{"formula": "amorphous InGaZnO4 cooled from the melt at 270 K/ps", "case": "Ga atom (bonded to 4 O at 1.78 to 1.87 Å), no defects, quench #2", "xc": "r2SCAN meta-GGA", "remark": "such values missed their lab check; a learned potential made the glass; the sign means little, as η is near 1", "⁷¹Ga quadrupolar coupling constant C_Q [MHz]": -17.5, "quadrupolar asymmetry": 0.91}